Ni (space group Fm3̄m, cubic), interstitial C, FM, lowest-energy site, C coordinated by 6 Ni; RPBE (remark: rough, from a coarse k-mesh); Ω_rel 7.4 Å³
RuAl (space group Pm-3m), interstitial Ar, most stable site, Ar next to 4 Al and 4 Ru; DFT-r2SCAN (remark: rough, from a coarse k-mesh); Ω_rel 28.2 Å³
MnP-type NiSi, B-for-Si substitution; DFT-r2SCAN (remark: not checked against measurements); Ω_rel -6.4 Å³; slope of the defect formation energy versus biaxial strain in the (001) plane (tensile positive) 135 meV/%; strain derivative of the defect formation energy under uniaxial tension along [100] 6 meV/%
fluorite-type CoSi₂, Cr-for-Co substitution; RPBE (remark: not checked against measurements); Ω_rel 6.1 Å³; solute local moment 1.1 μB; change in total magnetic moment due to the defect 1.3 μB; biaxial strain coefficient of the defect formation energy ((001) plane, tensile positive), lowest value over all orientations -134 meV/%; largest (most positive or least negative) strain derivative of the formation energy among defect orientations, (001) biaxial tension -6 meV/%; dE_f/dε for uniaxial stress ∥ [100] (ε > 0 in tension, min. over orientations) -41 meV/%
indium phosphide InP, As-for-In substitution, minimum-energy configuration at every charge state; DFT-r2SCAN; Ω_rel at q = 0 0.7 Å³; strain derivative of the formation energy in charge state 0 under tensile biaxial strain in the (001) plane -3 meV/%; formation energy change per unit tensile strain under [110] uniaxial stress, defect charge 0 -1 meV/%
titanium silicide TiSi₂ (space group Fddd, orthorhombic), interstitial F diffusion, at the top of the highest barrier on the 3D diffusion pathway, 1 Si and 1 Ti neighboring F; DFT-r2SCAN (remark: rough, from a coarse k-mesh); Ω_rel 14.8 Å³
Mo3Si (space group Pm-3n), Ni on Si's site; DFT-r2SCAN; relaxation volume in a 216-site supercell -1.0 Å³; shortest defect–Mo distance 2.72 Å; net atomic charge of the Ni defect atom from Bader analysis -0.57 e
alpha-Al₂O₃ (space group R3̄c, rhombohedral), Cl-for-O substitution, minimum-energy configuration at every charge state; DFT-r2SCAN (remark: not checked against measurements); relaxation volume for q = +1, EF at the VBM 11.7 Å³; relaxation volume ΔV_rel of the +1 charge state, Fermi energy at the conduction band edge 19.7 Å³; linear strain dependence of the formation energy under in-plane biaxial tension on (001), defect charge +1, Fermi level pinned at the valence band edge -201 meV/%; strain derivative of the defect formation energy for uniaxial stress along [100] (tensile strain positive), charge state +1, EF at the VBM, minimum over defect orientations -88 meV/%; max ∂E_form/∂ε for [100] uniaxial stress, tension positive, maximum taken over orientations, charge state q = +1, εF = VBM -63 meV/%